DFT results

Task: estimate the DFT-HSE06 result for a (11-20)-oriented surface of LiSbO3 in R-3c (film 10.4 angstroms in thickness).
Answer: surface energy 1.56 J/m²

Q: What does DFT-PBEsol give for a (0001)-oriented surface of Ta2NbCo9 in R-3m (film 6.2 angstroms in thickness)?
A: The mean distance to the nearest neighbour is 2.499 Å, the distance between the film's outermost nuclei is 4.059 Å and the shortest distance between two atoms is 2.494 Å.

Q: What does WC give for CaLaS2 in P4/mmm?
A: The calculated band gap is 0.00 eV.

Task: estimate the r2SCAN0 result for S_N (site 2 of 2) in orthorhombic BeSiN2 (1-in-32 replacement).
Answer: calculated widest gap near the Fermi level 3.801 eV, calculated gap between filled and empty levels 3.297 eV, net spin moment of the cell 1 μB and largest spin moment on one atom 0.152 μB

Q: What does DFT-r2SCAN give for a (110)-oriented surface of MoMn2Ga in Fm-3m (film 8.2 angstroms in thickness) (remark: doubtful)?
A: The magnetic moment is 1.49 μB per atom.

Task: estimate the r2SCAN-L result for V_Ni^× in Mg2Ni3As in R-3m (24-atom host supercell).
Answer: density of states within about 0.4 eV of the Fermi level 0.503 states/eV per atom

Task: estimate the AM05 result for Ni_Zn in La2FeZnC in P4/mmm (1-in-6 replacement).
Answer: spin polarisation near the Fermi level -20.24 % and largest spin moment on one atom 0.747 μB

Task: estimate the DFT-HSE06 result for Te substituting for P in LaPd4P2 in P42/mnm (1 in 8).
Answer: substitution energy 0.50 eV

Q: What does DFT (LDA) give for Mo4SeS2Te5 in Cm (remark: doubtful: it includes the strain energy of another functional's geometry)?
A: The energy of mixing from Mo4S3Te5 and Mo4Se3Te5 in the Cm structure is -4.036 meV/atom.

Q: What does N12 give for a (10-10)-oriented surface of CsSnBi in P63mc (film 4.0 angstroms in thickness)?
A: The electron affinity is 3.18 eV.

Task: estimate the DFT-r2SCAN result for Zn_Bi (3-fold site) in CaBi2TiO6 in R3 (1-in-6 replacement).
Answer: lattice constant a 5.690 Å, lattice constant c 14.53 Å, mean distance from the doped site to its 3 nearest neighbours 2.149 Å and change in volume per atom -3.719 %

Task: estimate the AM05 result for a (100)-oriented surface of PbSn4S5 in I4 (film 18.3 angstroms in thickness).
Answer: electron affinity 3.39 eV

Q: What does PBEsol+DMFT give for Heusler TiCu2Al?
A: The largest lasting moment of a d shell in the paramagnet is 0.136 μB and the largest instantaneous moment of a d shell is 1.661 μB.

Q: What does DFT-HSE06 give for a (100)-oriented surface of HgZn2SSe2 in I-4m2 (film 6.0 angstroms in thickness)?
A: The electron affinity is 3.88 eV.

Task: estimate the DFT-r2SCAN result for Rh_i^× in Ca2RhPd3Ge4 in P-4m2 (40-atom host supercell).
Answer: density of states within about 0.4 eV of the Fermi level 0.429 states/eV per atom

Q: What does DFT-r2SCAN give for GeBi3O7 in C2221?
A: The density of states within about 0.4 eV of the Fermi level is 0.273 states/eV per atom.

Q: What does DFT-r2SCAN give for Bi_Sb in Au7AgIn2Sb2 in C2/m (1-in-4 replacement)?
A: The density of states within about 0.4 eV of the Fermi level is 0.396 states/eV per atom.

Task: estimate the HISS result for a (11-20) film of IrCo2Ni (about 8 Å thick, with Rh for the outermost Co).
Answer: density of states within about 0.2 eV of the Fermi level 0.170 states/eV per atom, spin polarisation near the Fermi level 40.42 % and largest spin moment on one atom 2.334 μB

Q: What does DFT (LDA) give for a slab cut parallel to the (001) plane of CaSn2Te3 (~13 Å slab cut parallel to {110} of the cubic parent structure, with S occupying the outermost Te sites)?
A: The ionization energy is 5.24 eV.

Task: estimate the r2SCAN+D3(BJ) result for Se_S in AgHS in C2/m (1-in-16 replacement).
Answer: calculated widest gap near the Fermi level 0.914 eV and calculated gap between filled and empty levels 0.914 eV

Task: estimate the rVV10 result for a free-standing 2D crystal of ScAgP2Se6 in P-31c (3-layer).
Answer: ionization energy 5.75 eV

Task: estimate the DFT-PBEsol result for a (10-10) film of Ag5Al (about 9 Å thick ({11-20} on the underlying hexagonal axes), with Cu for the outermost Ag) (remark: doubtful).
Answer: density of states within about 0.2 eV of the Fermi level 0.352 states/eV per atom

Q: What does DFT-HSE06 give for a (110)-oriented surface of KAg3Te2 in C2/m (film 13.0 angstroms in thickness)?
A: The electron affinity is 3.10 eV.

Q: What does HISS give for a free-standing 2D crystal of CuC4N2H4Cl2 in C2/m (2-layer)?
A: The calculated band gap is 3.66 eV.